Mg4Pd3 (R-3) by WC (remark: doubtful) -> electronic density of states near the Fermi level (within about 0.4 eV) 0.390 states/eV per atom
Zn2InMg (P-1) by HISS -> electronic density of states near the Fermi level (within about 0.4 eV) 0.273 states/eV per atom
Mg2Pd8Zn (P4/mmm), cadmium-on-palladium substitution (site 1 of 3), 1 out of 32 by HSE06 -> electronic density of states near the Fermi level (within about 0.4 eV) 0.423 states/eV per atom
Mg4Pt5Al (P4/mmm) by LDA -> electronic density of states near the Fermi level (within about 0.4 eV) 0.247 states/eV per atom
TiTaIr2Co4 (P4mm) by r2SCAN -> electronic density of states near the Fermi level (within about 0.4 eV) 0.846 states/eV per atom
Y2Co3Ge (R-3m), neutral vacant yttrium site, cell size N_atoms = 24 by HSE06 (remark: doubtful: the cells may be in different spin or electronic states, so their differences needn't come from the stated change) -> electronic density of states near the Fermi level (within about 0.4 eV) 0.376 states/eV per atom
Mg3AgZn8 (P3m1), neutral vacant magnesium site (next to 4 Mg and 12 Zn), cell size N_atoms = 36 by r2SCAN -> electronic density of states near the Fermi level (within about 0.4 eV) 0.240 states/eV per atom
Sc3GeS2 (P-3m1) by r2SCAN+rVV10 -> electronic density of states near the Fermi level (within about 0.4 eV) 0.390 states/eV per atom
ScCo4Al8 (I4/mmm), neutral Sc-on-Co antisite, 26-atom cell by r2SCAN -> electronic density of states near the Fermi level (within about 0.4 eV) 0.512 states/eV per atom
Ca3La5 (P4/mmm), neutral vacant calcium site (next to 12 Ca), cell size N_atoms = 32 by MS-PBEl -> electronic density of states near the Fermi level (within about 0.4 eV) 1.464 states/eV per atom
VFeP (Pnma) by HSE03 -> electronic density of states near the Fermi level (within about 0.4 eV) 0.329 states/eV per atom
PtPd2Cu9 (P4/mmm) by PBEsol -> electronic density of states near the Fermi level (within about 0.4 eV) 0.428 states/eV per atom